Computed values

CoTaS4 (space group Pmn21) | HSE06 | calculated energy band gap 0.41 eV
tetragonal La2Ga3Al5 (space group P-4m2, No. 115) | r²SCAN | principal EFG component V_zz at the La site 4.16 ×10²¹ V/m² | EFG asymmetry parameter η at the La site 0.18 | absolute value of eQV_zz/h at the lanthanum nucleus 20.7 MHz | highest zero-field quadrupole resonance frequency of the La nuclei 4.43 MHz
Y4Rh2Au (space group R-3m) | r²SCAN | single-crystal elastic constant C11 123 GPa | single-crystal elastic constant C12 69.5 GPa | single-crystal elastic constant C13 71.1 GPa | single-crystal elastic constant C33 114 GPa | single-crystal elastic constant C44 44.2 GPa | single-crystal elastic constant C14 14.0 GPa
tetragonal CoIr2 (space group I4/mmm, No. 139) | r²SCAN | Bader volume averaged over Co sites 9.7 Å3 | Bader volume averaged over Ir sites 15.0 Å3